First-principles data

1. clean α-Al2O3(0001) surface, band of the rock of CH3 bonded to N (the 2nd highest in wavenumber of 3 such; one mode per cell) at the reacting site after the step SiMe3(NMe2) → SiMe3* + NMe2*, 1.4 nm² cell: r2SCAN+rVV10 (remark: such values missed their lab check in r2SCAN+rVV10; the product may have lower forms) harmonic frequency 1156 1/cm, harmonic frequency with H replaced by D 932 1/cm